formula; space group; system; theory; remark; isotropic hyperfine coupling constant of ¹⁸¹Ta [MHz]
Ge; -; substitutional Ta, at the measured lattice, charge -1, spin 1, about Td symmetry, nucleus: Ta with 4 Ge at 2.52 Å, part of the defect and with the most spin; PBEsol on HSE06 geometries; "transition-metal guests' couplings missed their lab check; much of the isotropic part may be the PAW potential's error; the PAW potential made test molecules' isotropic parts too large; the orbital term is left out, and may be large; the isotropic part lacks core polarization"; -33.7
4H-SiC; P63mc; interstitial Ta, 4H polytype, charge +2, spin 1/2, about Cs symmetry, nucleus: Ta with 6 C at 2.03 to 2.50 Å and 5 Si at 2.26 to 2.51 Å, part of the defect and with the most spin; PBEsol on HSE06 geometries; "transition-metal guests' couplings missed their lab check; much of the isotropic part may be the PAW potential's error; the PAW potential made test molecules' isotropic parts too large; the orbital term is left out, and may be large; the isotropic part lacks core polarization"; -113
alpha-Al2O3; R-3c; Ta on Al's site, charge -3, spin 1/2, about C1 symmetry, nucleus: Ta with 6 O at 2.10 to 2.24 Å, part of the defect and with the most spin; DD-PBE0 on HSE06 geometries; "transition-metal guests' couplings missed their lab check; this charge is never the stable one; much of the isotropic part may be the PAW potential's error; the PAW potential made test molecules' isotropic parts too large; the orbital term is left out, and may be large; the isotropic part lacks core polarization"; -302
HfO2; Pca21; Sc on Hf's site next to Ta on Hf's site, charge +1, spin 1/2, about C1 symmetry, nucleus: Ta with 7 O at 1.89 to 2.21 Å, part of the defect, 3.48 Å from the atom with the most spin; DD-PBE0 on HSE06 geometries; "transition-metal guests' couplings missed their lab check; the PAW potential made test molecules' isotropic parts too large; the electron may be partly the host's own; the isotropic part lacks core polarization"; -0.99